Simulation summary

According to HSE06 hybrid DFT, the (100) surface of tetragonal Ir4Pt5 in No. 139 (8.2 Å thick film) has a work function φ of 5.27 eV.
According to r2SCAN meta-GGA, the (100) surface of tetragonal CaCo2Si2 in No. 139 (9.6 Å thick film) has a work function φ of 4.11 eV.
At the r2SCAN meta-GGA level, a thin (010)-oriented layer of Co5Pt6Cu (approximately 11 Å in thickness, {110}-oriented in the parent tetragonal frame, nickel in place of the outermost cobalt) (remark: doubtful: the cell isn't fully relaxed) shows a work function φ of 5.22 eV.
According to GGA-PBEsol, the (001) surface of tetragonal Ba2ScO4 in No. 139 (6.6 Å thick film) has a work function φ of 4.18 eV.
According to r2SCAN meta-GGA, the (110) surface of cubic HfZrMoIr in No. 216 (9.2 Å thick film) has a work function φ of 4.28 eV.
At the GGA-PBEsol level, a thin (100)-oriented layer of gallium(III) antimonide (GaSb) (~14 Å thick) shows a work function φ of 4.34 eV.
At the r2SCAN meta-GGA level, the (10-10) surface of hexagonal Y3CBi in No. 194 (11.7 Å thick film) shows a work function φ of 3.47 eV.
According to DFT-LDA, the (101) surface of L10 VPt (6.6 Å thick film) has a work function φ of 5.10 eV.
At the r2SCAN meta-GGA level, an isolated sheet of Nb2Se3 (remark: doubtful) shows a work function φ of 5.33 eV.
According to HISS+SOC, the (11-20) surface of SrPdSb in P-6m2 (4.5 Å film) has a work function φ of 4.34 eV.
According to r2SCAN+SOC, the (101) surface of tetragonal CaIr2Zn4 in No. 139 (4.1 Å thick film) has a work function φ of 4.57 eV.
According to vdW-DF2, the (001) surface of tetragonal Ni2Cu in No. 141 (10.5 Å thick film) has a work function φ of 4.78 eV.